DFT results

DFT (LDA) gives ZrAgZnIn (P4mm, No. 99) an average volume per atom of 18 Å³/atom.

DFT-r2SCAN gives ordered Hf0.5Zr0.5GeO4 (Cm, No. 8) an average volume per atom of 12 Å³/atom.

DFT-r2SCAN gives MgHfF6 (Fm-3m, No. 225) an average volume per atom of 16 Å³/atom.

SevenNet-l3i5 (machine-learned potential) gives VCrPt4 (Pmmm, No. 47) (-3% uniaxial deformation along [010]) an average volume per atom of 14 Å³/atom.

DFT-r2SCAN gives Sr2Zn2BiSbF2 (P4mm, No. 99) an average volume per atom of 22 Å³/atom.

PET-MAD-S 1.6 (machine-learned potential) gives ZrNbAl2Ga2 (Imm2, No. 44) an average volume per atom of 16 Å³/atom.

optB88-vdW gives IrB (P-6m2) an average volume per atom of 11 Å³/atom.

DFT-r2SCAN predicts that ScGaN2 (R-3m) (+1.6% uniaxial strain along [11-20]) has an average volume per atom of 11 Å³/atom.